Simulation summary

* CO adsorbed on Ir(211) precovered with 3.7 O per nm², 1.09 nm² cell: rev-vdW-DF2 minimum bond length from adsorbed-species carbon to surface iridium 1.86 angstrom, C–O bond length in the adsorbate 1.15 angstrom